Simulation summary

Task: estimate the r²SCAN ΔSCF on r²SCAN+rVV10 geometries result for an N atom (in C11H24N3Zr; bonded to 2 C and Zr, and to Ga of the surface) of reacted ZrCp(NMe2)3 (turned into C11H24N3Zr (with H from the slab, on Ga and O)) on a-InGaZnO₄ functionalized with OH at 6.9 groups/nm² (coverage 0.86 per nm²) (remark: not checked against measurements; one small patch, and a learned potential made the glass; the surface is metastable, as it has a lower form; other products may be lower).
Answer: ΔBE N 1s vs. isolated ZrCp(NMe2)3 molecule (N bonded to 2 C and Zr, 3-atom average) 0.89 eV, initial-state part of the N 1s shift (relative to N bonded to 2 C and Zr in gaseous ZrCp(NMe2)3, a mean over 3 such atoms) 1.73 eV and final-state (screening) part of the N 1s shift (relative to N bonded to 2 C and Zr in gaseous ZrCp(NMe2)3, a mean over 3 such atoms) -0.84 eV

Q: What does HSE06 on r²SCAN+rVV10 geometries give for rock salt Al0.75Sc0.25N with Si on 2.08% of the cation sites and C on 2.08% of the anion sites (stress-free, one quasi-random Al35Sc12SiCN47 cell) (remark: this method missed its lab check)?
A: The computed electronic band gap (counting any defect levels) is 2.9 eV.

Q: What does r²SCAN on r²SCAN+rVV10 geometries give for a W atom (bonded to 6 F, and to N of the surface) of intact adsorbed WF6 on bare GaN(10-10) (coverage 1.01 per nm²) (remark: partly dissociated, with a bond stretched by over 18%; less sure, as electrons probably drifted into a level that the hole pulls down)?
A: The q_Bader(W) with the core hole (hole charge included) is 2.94 e and the increase in the adsorbate's Bader electron population with the core hole (an overestimate of the charge transfer) is 0.76.

Task: estimate the r²SCAN+rVV10//rev-vdW-DF2 result for the surface reaction NbBr₅_ad → NbBr₄_ad + Br_ad on Si-terminated NbSi₂(101̄2) in the presence of 9.8 coadsorbed H per nm² (1.53 nm² cell) (remark: the same calculation in rev-vdW-DF2 missed its lab check on clean surfaces' barriers; the surface itself rearranges; the layer rearranges into a higher form than its reference, and a lower one may exist; it may split as it lands).
Answer: intrinsic activation energy of the surface step, from the adsorbed reactant 0.12 eV

Q: What does r²SCAN+rVV10 give for a Cl atom (bonded to 3 Co of the surface; one of 2 alike) of the adsorbed product of the step SiH2Cl* → SiH2* + Cl* (earlier: SiH2Cl2 dissociates at its bond to Cl) on clean Co(0001) (coverage 1.19 per nm²) (remark: the product may have lower forms)?
A: The shortest adsorbate–surface Cl–Co distance is 2.30 angstrom, the d_max(Cl–Co_surf) is 2.38 angstrom and the vertical distance above the highest heavy atom of the adsorbate-free surface is 1.9 angstrom.

Q: What does transition-state theory on HSE06-D3(BJ)//r²SCAN+rVV10 give for the reaction AsH3(g) + Cl* → AsH2* + HCl(g) (exchange with a surface group; the molecule's H atom bonds to the surface group's Cl atom, and the rest of the molecule stays on the surface) at a surface In atom on otherwise adsorbate-free InSb(110) surface (a neighbouring Sb bears H, 1.80 nm² cell) (remark: not checked against measurements; a higher saddle may lie on the way; the barrier may be largely the molecule's release from another site)?
A: The log₁₀ of the rate of crossing the barrier from the gas, per free site, in s⁻¹, at p = 1 Torr and T = 300 °C is -7.3, the log₁₀ of the rate of crossing the barrier from the gas, per free site, in s⁻¹, at p = 1 Torr and T = 400 °C is -5.8, the log₁₀ of the rate of crossing the barrier from the gas, per free site, in s⁻¹, at p = 1 Torr and T = 500 °C is -4.6, the common logarithm of the rate constant in s⁻¹ for the adsorbed reactant to cross the barrier at 300 °C is -4.1, the common logarithm of the rate constant in s⁻¹ for the adsorbed reactant to cross the barrier at 400 °C is -1.6 and the common logarithm of the rate constant in s⁻¹ for the adsorbed reactant to cross the barrier at 500 °C is 0.3.

Q: What does PBEsol give for the band of the up-and-down vibration of H bonded to three Ru (one mode per cell) at the reacting site after the step NMe2* → MeN=CH2* + H* (earlier: NMe2 is adsorbed alone) on clean Ru(0001) (1.0 nm² cell) (remark: not checked against measurements; the product may have lower forms)?
A: The infrared band strength per cell for out-of-plane polarisation is 0.0 km/mol.

Task: estimate the harmonic transition-state theory on optB88-vdW//rev-vdW-DF2 result for the loss of one H atom from adsorbed Si₂H₆ to the Mo(321) surface, leaving SiH₃SiH₂* and H*, at a fluorine precoverage of 10.8 atoms per nm² (1.11 nm² cell) (remark: the same calculation in rev-vdW-DF2 missed its lab check on clean surfaces' barriers; an adsorbed state may be short-lived; the saddle is mainly another motion than the bond's breaking).
Answer: common logarithm of the rate constant of the back reaction in s⁻¹ per site, at 300 °C and unit coverages 10.6

Task: estimate the PBEsol result for the 8-formula-unit perovskite BaZrO₃ cell containing 1 Sc and 1 Ta in place of Zr atoms (lowest arrangement found, stress-free, space group P2/m, pseudocubic axes a ≤ b ≤ c) (remark: not checked against measurements; its symmetry isn't settled).
Answer: unit cell parameter a 4.152 angstrom, b 4.161 angstrom, length of lattice vector c 4.166 angstrom, volume per f.u. 71.97 Å3 and mean interoctahedral B–X–B bond angle 174.6 deg

Task: estimate the HISS result for a Ge dangling bond (backed by three Ge) with added H near the interface of SiO2 on Ge(001) (1.0 Å into the Ge from interface 2) (remark: one site in one model; shallow levels aren't counted; a lower structure may be missing).
Answer: thermodynamically stable charge state across the entire band gap of Ge 0.00 e

Task: estimate the PBEsol on HSE06 geometries result for F on O's site next to Zn on Ga's site in beta-Ga2O3 in C2/m (charge +1, spin 1/2, on the Ga site with 4 O at a mean 1.84 Å and the O site with 3 Ga at a mean 1.91 Å, about C1 symmetry, nucleus: Zn with 3 O at 1.86 to 1.96 Å and 1 F at 2.02 Å, part of the defect, 1.96 Å from the atom with the most spin) (remark: the isotropic part lacks core polarization).
Answer: isotropic part of the zinc-67 hyperfine coupling -10.5 MHz and ⁶⁷Zn anisotropic hyperfine constant b (A∥ = a + 2b) -1.50 MHz

Q: What does ωB97M-V/SMD//B3LYP-D4 give for the aqueous cleavage of the Ge-Ge bond of GeH-Ge at a corner of a ten-atom cage cut from germanium and capped with H, as on a (111) face (a cluster model of germanium) by F⁻ (3 further explicit waters, etchant at 1 mol/L, an alternative to the lowest path found, direct path with no adduct) (remark: this method missed its lab check; rough, as a constrained structure stands in for a saddle; ωB97M-V's barriers for Ge and SiGe are far above those from measured etch rates)?
A: The ΔG‡ at 25 °C (maximum rise in G from the reactants or any prior minimum) is 164.5 kJ mol⁻¹.

Task: estimate the binary-encounter-Bethe (BEB) theory on G0W0 levels//ωB97X-D3(BJ) result for gaseous SiOF(OH) (name: fluoro(hydroxo)oxosilicon) (remark: not checked against measurements).
Answer: ionization rate constant Kiz for Maxwellian electrons at Te = 2 eV 6.4e-17 m³/s, ionization rate constant Kiz for Maxwellian electrons at Te = 3 eV 7.1e-16 m³/s, ionization rate constant Kiz for Maxwellian electrons at Te = 5 eV 5.9e-15 m³/s and ionization rate constant Kiz for Maxwellian electrons at Te = 10 eV 3.8e-14 m³/s

Q: What does PBEsol on HSE06 geometries give for S on O's site next to interstitial F in alpha-quartz SiO2 in P3221 (charge 0, spin 1/2, about C1 symmetry, nucleus: F with 1 Si at 1.60 Å, part of the defect, 4.23 Å from the atom with the most spin) (remark: in a test radical the isotropic part was over 25% off the all-electron value)?
A: The a_iso(¹⁹F) is 2.32 MHz and the anisotropic ¹⁹F hyperfine constant b (A∥ = a + 2b) is 3.89 MHz.

Task: estimate the DD-PBE0 on HSE06 geometries result for Pd incorporated on the Si sublattice in zinc-blende Si₀.₅Ge₀.₅ in F4̄3m (an ordered alloy, charge -1, spin 1/2, about C1 symmetry, nucleus: Si with 4 Ge at 2.40 to 2.41 Å, 3.99 Å from the atom with the most spin, mean of 2 alike) (remark: not the lowest state that a search found; the ground state is unsure; sensitive to the k-mesh).
Answer: N↑ − N↓ in the atom's Voronoi cell 0.030 electrons

Q: What does r²SCAN-D4/SMD//B3LYP-D4 give for the aqueous-phase hydrolysis of the Zr-O linkage by water in the ZrF₃-OZr(OH)₃ cluster representing ZrO₂ (3 further explicit waters, in pure water, hydrolysis) (remark: this method missed its lab check; includes the metal's uptake of water; the metal may hold too few waters; forms with a further bridge, which can be much lower, were left out)?
A: The ΔGRC relative to isolated reactants (T = 25 °C) is -105.3 kJ mol⁻¹ and the ΔG(separated reactants → TS) at 25 °C for Zr–O rupture is -59.2 kJ mol⁻¹.